Computed values

DFT-r2SCAN gives an interstitial zinc impurity in amorphous hydrogenated silicon-rich nitride (SiN:H, 13% H) (charge q = 0, average of all cells) (remark: the glass is a bond-switching model) a strain energy of the amorphous host at the migration saddle point of 2.40 eV.
DFT-r2SCAN gives a single interstitial Cu atom in a-Y₂Si₂O₇ (charge q = +1, average of all cells) (remark: a learned potential made the glass) a strain energy of the amorphous host at the migration saddle point of 0.84 eV.
DFT-r2SCAN predicts that amorphous BN (sp²-bonded) containing one interstitial Al atom (charge q = +1, average of all cells) (remark: the glass is a bond-switching model) has a strain energy of the amorphous host at the migration saddle point of 0.10 eV.